WIr3, (100) film, about 9 Å thick ({0001} on the underlying hexagonal axes), with Ni for the outermost Ir by PBEsol => DOS within ~0.2 eV of E_F 0.905 states/eV per atom
RaAgPoF (P4/nmm), (100) surface, 9.4 Å film by PET-MAD-S 1.6 (machine-learned potential) => surface energy 0.47 J/m²
InGa2TeSSe (Cm) by rev-vdW-DF2 => electron effective mass m* 0.21 m_e
cubic Pd2P(111) surface (Fm-3m, cubic), 13.0 Å film by PBEsol => surface energy 0.91 J/m²
hexagonal MoNbS2Se2 (P-6m2, hexagonal) by TPSS => DOS within ~0.4 eV of E_F 0.491 states/eV per atom
orthorhombic Pb2CoGdSi (Fmm2, orthorhombic) by r2SCAN => magnetic moment per atom 1.40 μB/atom
tetragonal Pd6MoMg (P4/mmm, tetragonal), neutral Mg vacancy (V_Mg), 32-atom cell by HSE06 => DOS within ~0.4 eV of E_F 0.367 states/eV per atom
tetragonal In7Ir2Ca (I4/mmm, tetragonal) by r²SCAN+SOC (remark: doubtful: it includes the strain energy of another functional's geometry) => formation energy per atom -0.35 eV/atom
Al3BN2P2 (P3m1), neutral N vacancy (next to 1 B), 32-atom cell, from the pure elements by r²SCAN+rVV10 => ΔE_f 5.13 eV
CuPd2Fe, (100) film, about 8 Å thick ({110} on the underlying tetragonal axes), with Zn for the outermost Cu by LDA => DOS within ~0.2 eV of E_F 0.814 states/eV per atom, spin polarization around the Fermi energy -67.94 %, maximum spin magnetic moment on a single atom 3.209 μ_B
Co4Ga3Ge (P4/mmm), (110) surface, 8.0 Å film by PBEsol => calculated band-gap energy 0.00 eV
rhombohedral In3Mg2 (R-3m, rhombohedral) by r2SCAN => DOS within ~0.4 eV of E_F 0.333 states/eV per atom